Simulation summary

r²SCAN on HSE06 geometries gives interstitial hydrogen (H_i) in monoclinic zirconium oxide (charge 0, spin 1/2, about C1 symmetry, nucleus: Zr with 7 O at 2.05 to 2.29 Å, 3.32 Å from the atom with the most spin) (remark: not checked against measurements; this charge is never the stable one) a C_Q(⁹¹Zr) of -21.5 MHz.
r²SCAN on HSE06 geometries gives C on O's site in HfZrO4 (Pc) (polar orthorhombic phase, Hf and Zr in alternate (001) planes, charge +1, spin 1/2, on the O site with 2 Hf and 2 Zr at a mean 2.19 Å, about C1 symmetry, nucleus: Zr with 7 O at 2.04 to 2.27 Å, 4.52 Å from the atom with the most spin) (remark: this charge is never the stable one) a C_Q(⁹¹Zr) of -18.9 MHz and a N↑ − N↓ in the atom's Voronoi cell of 0.006 electrons.